With HSE06 hybrid DFT, we obtain for an antimony-for-tin substitution adjacent to an indium-for-tin substitution in rutile SnO$_2$ in P4$_2$/mnm, No. 136 (charge +1, spin 1/2, about Cs symmetry, nucleus: Sn with 6 O at 2.07 to 2.08 Å, 3.7 Å from the atom with the most spin) (remark: the isotropic part lacks core polarization) a principal ¹¹⁹Sn hyperfine coupling constant of smallest magnitude of 11.2 MHz, an A(¹¹⁹Sn) principal value (middle in magnitude) of 12.4 MHz and a largest-magnitude principal value of the ¹¹⁹Sn hyperfine tensor of 12.7 MHz.